{"formula": "Al₄Sb₃As", "sg": "P-43m, cubic", "case": "Ti dopant on an Al site, an ordered alloy", "xc": "G0W0@r2SCAN + r2SCAN+rVV10 relaxation energies", "remark": "spin-orbit coupling matters here, and is left out; less sure for a partly filled d or f shell; not converged with the cell's size; not checked against measurements", "(+/0) level relative to the valence band maximum [eV]": 0.80}
{"formula": "HfZrO₄ (hafnium zirconate)", "sg": "Pc, monoclinic", "case": "complex of a W dopant on a Hf site and an Al dopant on a Zr site, an ordered alloy, in its lowest form at each charge", "xc": "HSE06", "remark": "its two charges lie on unlike sites or axes; not checked against measurements", "(+/0) level relative to the valence band maximum [eV]": 3.35, "∂(ε(+1/0) − E_VBM)/∂P [meV/GPa]": -7, "linear pressure coefficient of E_CBM − ε(+1/0) [meV/GPa]": 18}
{"formula": "alpha-quartz silicon(IV) oxide", "case": "complex of Cu at an interstitial site and a Zr dopant on a Si site, in its lowest form at each charge", "xc": "r2SCAN", "remark": "not checked against measurements", "(2+/+) level relative to the valence band maximum [eV]": 0.72, "∂(ε(+2/+1) − E_VBM)/∂P [meV/GPa]": 75, "linear pressure coefficient of E_CBM − ε(+2/+1) [meV/GPa]": 18}
{"formula": "Ti on Se's site in free-standing monolayer InSe", "xc": "r2SCAN+rVV10+SOC", "remark": "the same atoms are lower as another defect; such values missed their lab check", "(2+/+) level relative to the valence band maximum [eV]": -0.76, "(2+/+) level's depth below the conduction band minimum [eV]": 2.81, "(+2/+1) charge transition level relative to the vacuum level [eV]": -7.00, "(+/0) level relative to the valence band maximum [eV]": 0.66, "(+/0) level's depth below the conduction band minimum [eV]": 1.39, "(+1/0) charge transition level relative to the vacuum level [eV]": -5.58}